Simulation summary

Ti₄NbCN₄ (R3̄m, rhombohedral) by GGA-PBEsol => DOS within ~0.4 eV of EF 0.371 states/eV per atom
YPd3AuB (P6/mmm), Hf substituting for Y (18-fold site), 1 in 6 by r2SCAN+SOC => DOS within ~0.4 eV of EF 0.405 states/eV per atom
Y4Co4Ga (C2/m) by r²SCAN => DOS within ~0.4 eV of EF 0.970 states/eV per atom
B₃N₂As (P3m1, trigonal), V_B[0] center (site 3 of 6), supercell size: 48 atoms by GGA-PBEsol => DOS within ~0.4 eV of EF 0.077 states/eV per atom